When an F atom (bonded to C, and to Si of the surface) of intact adsorbed hexafluorobutadiene on clean β-Si3N4(0001) slab (θ = 0.67 nm⁻²) is calculated with r2SCAN ΔSCF on r2SCAN+rVV10 geometries (remark: not checked against measurements; the surface is metastable, as it has a lower form; at best metastable, as a reacted form is lower), the initial-state part of the F 1s shift (relative to F bonded to C in gaseous C4F6, 1.35 Å from its heavy neighbour) is 3.62 eV.